With B2GP-PLYP-D3(BJ)//ωB97X-D3(BJ), we obtain for the gas-phase dissociative electron attachment e⁻ + Se(NH2)(NHtBu) → Se(NH2) + NHtBu⁻ (remark: not checked against measurements) a thermochemical threshold energy at 0 K of 1.43 eV.

With CCSD(T)//ωB97X-D3(BJ), we obtain for the gas-phase dissociative ionization e⁻ + SeH(OSiMe3) → SeH + OSiMe3⁺ (rearranged) + 2 e⁻ (remark: not checked against measurements) a thermochemical threshold energy at 0 K of 8.75 eV.

Calculations on the gas-phase dissociative ionization e⁻ + AsH2(NMe2) → AsH2 + NMe2⁺ (rearranged) + 2 e⁻ with PBE0-D3(BJ)//ωB97X-D3(BJ) (remark: not checked against measurements) yield a thermochemical threshold energy at 0 K of 8.06 eV.

Calculations on the gas-phase dissociative ionization e⁻ + P(NMe2)2 → P(NMe2) + NMe2⁺ (rearranged) + 2 e⁻ with PBE0-D3(BJ)//ωB97X-D3(BJ) (remark: not checked against measurements) yield a thermochemical threshold energy at 0 K of 8.62 eV.

With r²SCAN-D4//ωB97X-D3(BJ), we obtain for the gas-phase ion-pair formation e⁻ + PtMe3(NH2) → PtMe2(NH2)⁺ + CH3⁻ + e⁻ (remark: not checked against measurements) a thermochemical threshold energy at 0 K of 9.19 eV.

With CCSD(T)//ωB97X-D3(BJ), we obtain for the gas-phase dissociative electron attachment e⁻ + SiMe2F(NHSiMe3) → SiMe2(NHSiMe3)⁻ + F (remark: not checked against measurements) a thermochemical threshold energy at 0 K of 5.88 eV.

With CCSD(T)//ωB97X-D3(BJ), we obtain for the gas-phase dissociative electron attachment e⁻ + HfF4(PH3) → HfF3(PH3)⁻ (as loosely held pieces) + F (remark: not checked against measurements) a thermochemical threshold energy at 0 K of 5.92 eV.

With B2GP-PLYP-D3(BJ)//ωB97X-D3(BJ), we obtain for the gas-phase dissociative ionization e⁻ + Al(NMe2)3 → Al(NMe2)2 + NMe2⁺ (rearranged) + 2 e⁻ (remark: not checked against measurements) a thermochemical threshold energy at 0 K of 9.70 eV.

Calculations on the gas-phase dissociative electron attachment e⁻ + V(NtBu)F3 → V(NtBu)F2 + F⁻ with ωB97M-V//ωB97X-D3(BJ) (remark: not checked against measurements; the double hybrid and the other functionals disagree) yield a thermochemical threshold energy at 0 K of 1.55 eV.

Calculations on the gas-phase dissociative ionization e⁻ + MgCp(SMe) → Mg(SMe) + Cp⁺ + 2 e⁻ with CCSD(T)//ωB97X-D3(BJ) (remark: not checked against measurements) yield a thermochemical threshold energy at 0 K of 12.05 eV.

Calculations on the gas-phase dissociative electron attachment e⁻ + TeCl(OtBu) → Te(OtBu)⁻ + Cl with CCSD(T)//ωB97X-D3(BJ) (remark: not checked against measurements) yield a thermochemical threshold energy at 0 K of 0.86 eV.

Calculations on the gas-phase dissociative ionization e⁻ + La(vinyl)3 → La(vinyl)2⁺ + C2H3 + 2 e⁻ with CCSD(T)//ωB97X-D3(BJ) (remark: not checked against measurements) yield a thermochemical threshold energy at 0 K of 8.17 eV.

With CCSD(T)//ωB97X-D3(BJ), we obtain for the gas-phase ion-pair formation e⁻ + AlMe(acac) → AlMe⁺ + acac⁻ + e⁻ (acac: acetylacetonato) (remark: not checked against measurements) a thermochemical threshold energy at 0 K of 9.11 eV.

With r²SCAN-D4//ωB97X-D3(BJ), we obtain for the gas-phase ion-pair formation e⁻ + PH2(NMe2) → PH2⁻ + NMe2⁺ (rearranged) + e⁻ (remark: not checked against measurements) a thermochemical threshold energy at 0 K of 7.34 eV.

Calculations on the gas-phase dissociative electron attachment e⁻ + Co(C2Me2)(CO)2(NO) → Co(CO)2(NO)⁻ + MeC≡CMe (C2Me2: 2-butyne) with ωB97M-V//ωB97X-D3(BJ) (remark: not checked against measurements; spin-contaminated) yield a thermochemical threshold energy at 0 K of -0.73 eV.

Calculations on the formation of the Zn(SiCl3)⁺/Cl⁻ ion pair in electron collisions with free Zn(SiCl3)Cl molecules with CCSD(T)//ωB97X-D3(BJ) (remark: not checked against measurements) yield a thermochemical threshold energy at 0 K of 8.27 eV.

With B2GP-PLYP-D3(BJ)//ωB97X-D3(BJ), we obtain for the gas-phase dissociative electron attachment e⁻ + Co(NH2)(iPr-amd) → Co(NH2)⁻ + iPr-amd (iPr-amd: N,N'-diisopropylacetamidinato) (remark: not checked against measurements) a thermochemical threshold energy at 0 K of 3.34 eV.

Calculations on the gas-phase dissociative ionization e⁻ + Zr(SiH3)(NMe2)3 → Zr(NMe2)3⁺ + SiH3 + 2 e⁻ with B2GP-PLYP-D3(BJ)//ωB97X-D3(BJ) (remark: not checked against measurements) yield a thermochemical threshold energy at 0 K of 8.02 eV.

Calculations on the gas-phase dissociative ionization e⁻ + AlMe2(dmae) → AlMe2 + dmae⁺ (rearranged) + 2 e⁻ (dmae: 2-dimethylaminoethoxo) with CCSD(T)//ωB97X-D3(BJ) (remark: not checked against measurements) yield a thermochemical threshold energy at 0 K of 10.64 eV.

Calculations on the gas-phase dissociative ionization e⁻ + AlH2(SMe) → AlH2 + SMe⁺ (rearranged) + 2 e⁻ with B2GP-PLYP-D3(BJ)//ωB97X-D3(BJ) (remark: not checked against measurements) yield a thermochemical threshold energy at 0 K of 11.76 eV.

With B2GP-PLYP-D3(BJ)//ωB97X-D3(BJ), we obtain for the gas-phase dissociative electron attachment e⁻ + Co(CO)2(NO)(SMe2) → Co(CO)2(NO)⁻ + Me2S (remark: not checked against measurements) a thermochemical threshold energy at 0 K of -0.35 eV.

Calculations on the gas-phase dissociative ionization e⁻ + BMe2(SiMe3) → BMe(SiMe3) + CH3⁺ + 2 e⁻ with ωB97M-V//ωB97X-D3(BJ) (remark: not checked against measurements) yield a thermochemical threshold energy at 0 K of 14.03 eV.

With B2GP-PLYP-D3(BJ)//ωB97X-D3(BJ), we obtain for the gas-phase ion-pair formation e⁻ + ScCl3(PMe3) → ScCl3⁻ + PMe3⁺ + e⁻ (remark: not checked against measurements) a thermochemical threshold energy at 0 K of 7.62 eV.

With ωB97M-V//ωB97X-D3(BJ), we obtain for the gas-phase dissociative electron attachment e⁻ + TaCl4(hfac) → TaCl3(hfac) + Cl⁻ (hfac: hexafluoroacetylacetonato) (remark: not checked against measurements) a thermochemical threshold energy at 0 K of -0.25 eV.

Calculations on the gas-phase dipolar dissociation e⁻ + Pt(CO)3(PH3) → Pt(CO)3⁻ + PH3⁺ + e⁻ with CCSD(T)//ωB97X-D3(BJ) (remark: not checked against measurements) yield a thermochemical threshold energy at 0 K of 9.24 eV.

Calculations on the gas-phase dissociative ionization e⁻ + TiCl3(SMe) → TiCl3 + SMe⁺ (rearranged) + 2 e⁻ with CCSD(T)//ωB97X-D3(BJ) (remark: not checked against measurements; some of this molecule's thresholds have a large triples correction) yield a thermochemical threshold energy at 0 K of 10.75 eV.

Calculations on the gas-phase dissociative ionization e⁻ + MnCp(CO)2(NCMe) → MnCp(CO)(NCMe)⁺ + CO + 2 e⁻ (NCMe: acetonitrile) with B2GP-PLYP-D3(BJ)//ωB97X-D3(BJ) (remark: not checked against measurements; a ground state's spin is unsure) yield a thermochemical threshold energy at 0 K of 7.99 eV.

Calculations on the gas-phase dissociative ionization e⁻ + Sn(iPr)(NMe2)2 → Sn(iPr)(NMe2) + NMe2⁺ (rearranged) + 2 e⁻ with r²SCAN-D4//ωB97X-D3(BJ) (remark: not checked against measurements) yield a thermochemical threshold energy at 0 K of 7.10 eV.

Calculations on the gas-phase dissociative ionization e⁻ + SnCl3(hfac) → SnCl2(hfac) + Cl⁺ + 2 e⁻ (hfac: hexafluoroacetylacetonato) with PBE0-D3(BJ)//ωB97X-D3(BJ) (remark: not checked against measurements) yield a thermochemical threshold energy at 0 K of 16.31 eV.

With B2GP-PLYP-D3(BJ)//ωB97X-D3(BJ), we obtain for the gas-phase dissociative electron attachment e⁻ + Ti(CH2Ph)Cl3 → Ti(CH2Ph)Cl2 + Cl⁻ (remark: not checked against measurements) a thermochemical threshold energy at 0 K of 0.50 eV.

With CCSD(T)//ωB97X-D3(BJ), we obtain for the gas-phase dissociative ionization e⁻ + BCl2(dmp) → BCl2 + dmp⁺ (rearranged) + 2 e⁻ (dmp: 3-dimethylaminopropyl) (remark: not checked against measurements) a thermochemical threshold energy at 0 K of 10.41 eV.

Calculations on the gas-phase dissociative ionization e⁻ + SiEt(NMe2)2 → Si(NMe2)2 + C2H5⁺ + 2 e⁻ with CCSD(T)//ωB97X-D3(BJ) (remark: not checked against measurements) yield a thermochemical threshold energy at 0 K of 9.65 eV.